Computed values

With harmonic transition-state theory on RPBE//rev-vdW-DF2, we obtain for CH$_{2}$N_ads → CH$_{2}$_ads + N_ads on silicon-terminated TiSi$_{2}$(111) with the C54 structure a log10 k$_{fwd}$ (s⁻¹) at 200 °C of 3.1, a log10 k$_{fwd}$ (s⁻¹) at 300 °C of 4.9, a log10 k$_{fwd}$ (s⁻¹) at 400 °C of 6.1 and a common logarithm of the rate constant of the back reaction in s⁻¹ per site, at 300 °C and unit coverages of -0.6. With harmonic transition-state theory on rev-vdW-DF2, we obtain for CH$_{2}$CHCH$_{2}$* → CH$_{2}$CCH$_{2}$* + H* on Ir(111) (remark: this method missed its lab check on barriers) a log10 k$_{fwd}$ (s⁻¹) at 200 °C of 9.6, a log10 k$_{fwd}$ (s⁻¹) at 300 °C of 10.1, a log10 k$_{fwd}$ (s⁻¹) at 400 °C of 10.5 and a common logarithm of the rate constant of the back reaction in s⁻¹ per site, at 300 °C and unit coverages of 8.9. Calculations on Br transfer from Al(N(CH$_{3}$)$_{2}$)3Br* to the Al/Sc-terminated Al$_{3}$Sc(111) surface to give Al(N(CH$_{3}$)$_{2}$)3* and Br* with harmonic transition-state theory on RPBE//rev-vdW-DF2 yield a log10 k$_{fwd}$ (s⁻¹) at 200 °C of 11.5, a log10 k$_{fwd}$ (s⁻¹) at 300 °C of 12.1, a log10 k$_{fwd}$ (s⁻¹) at 400 °C of 12.5 and a common logarithm of the rate constant of the back reaction in s⁻¹ per site, at 300 °C and unit coverages of 5.0. Calculations on the step with initial state CN* and final state C* + N* on Ni (111) with harmonic transition-state theory on RPBE//rev-vdW-DF2 yield a log10 k$_{fwd}$ (s⁻¹) at 200 °C of -7.8, a log10 k$_{fwd}$ (s⁻¹) at 300 °C of -4.2, a log10 k$_{fwd}$ (s⁻¹) at 400 °C of -1.7 and a common logarithm of the rate constant of the back reaction in s⁻¹ per site, at 300 °C and unit coverages of 1.3. With harmonic transition-state theory on RPBE//rev-vdW-DF2, we obtain for the reaction CH2NH* → CHNH* + H* on Si-terminated PtSi(011) (axes b < a < c) a log10 k$_{fwd}$ (s⁻¹) at 200 °C of 0.2, a log10 k$_{fwd}$ (s⁻¹) at 300 °C of 2.3, a log10 k$_{fwd}$ (s⁻¹) at 400 °C of 3.9, a common logarithm of the rate constant of the back reaction in s⁻¹ per site, at 300 °C and unit coverages of 6.0 and a log10 of the reactive sticking coefficient at 300 °C of -2.6. Calculations on RhH* + H* → Rh* + H$_{2}$* on Rh(111) with harmonic transition-state theory on RPBE//rev-vdW-DF2 yield a log10(k$_{f}$/s⁻¹) at 200 °C, per site at unit coverages of 6.5, a log10(k$_{f}$/s⁻¹) at 300 °C, per site at unit coverages of 7.9, a log10(k$_{f}$/s⁻¹) at 400 °C, per site at unit coverages of 8.8 and a common logarithm of the rate constant of the back reaction in s⁻¹ per site, at 300 °C and unit coverages of 12.6. Calculations on the reaction Ti(N(CH3)2)2(Cp)* → Ti(N(CH3)2)2* + (Cp)* on Al-terminated Al3Ti(110) with harmonic transition-state theory on rev-vdW-DF2 (remark: this method missed its lab check on barriers; the saddle has no imaginary mode on a rigid slab; a much lower path may exist; DFT didn't follow the whole path) yield a log10 k$_{fwd}$ (s⁻¹) at 200 °C of -3.5, a log10 k$_{fwd}$ (s⁻¹) at 300 °C of -0.4, a log10 k$_{fwd}$ (s⁻¹) at 400 °C of 1.8 and a common logarithm of the rate constant of the back reaction in s⁻¹ per site, at 300 °C and unit coverages of 0.8. With harmonic transition-state theory on rev-vdW-DF2, we obtain for the reaction Ru(dmbd)(CO)3* → Ru(CO)3* + dmbd* on Ru(0001) precovered with 0.6 dmbd per nm² (1.59 nm² cell, dmbd: 2,3-dimethylbutadiene) (remark: this method missed its lab check on clean surfaces' barriers; a ligand is bound by another atom than usual; DFT didn't follow the whole path; may be too fast, as any rise to the separated fragments isn't counted) a log10 k$_{fwd}$ (s⁻¹) at 200 °C of -1.0, a log10 k$_{fwd}$ (s⁻¹) at 300 °C of 1.5 and a log10 k$_{fwd}$ (s⁻¹) at 400 °C of 3.3.